Cs adsorbed on free-standing single-layer 2H-WS2 by hybrid DFT (HSE06) (remark: a carrier spreads over the cell; such sites, shapes and spins missed their lab check) → spin magnetic moment per supercell, charge state 0 1 μB, separation between the Cs atom and its closest neighbour, S, for q = 0 3.44 Å, height of the Cs atom above the outermost atomic plane (q = 0) 2.89 Å, q_Bader(Cs), charge state 0 0.91 e